Calculations on HgIn₄Te₃(111) surface [P4̄3m] with r2SCAN+rVV10 yield a surface formation energy of 0.35 J m⁻².
Calculations on Y₂PdGe [P2₁/m] with r²SCAN yield a mean atomic volume of 23.0 A^3/atom.
With r2SCAN+rVV10, we obtain for CuCd₂GaTe₄ [I4̄2m] a mean atomic volume of 30.6 A^3/atom.
Calculations on CuBe₂GaTe₄(102) surface [I4̄] with r²SCAN yield a surface formation energy of 0.41 J m⁻².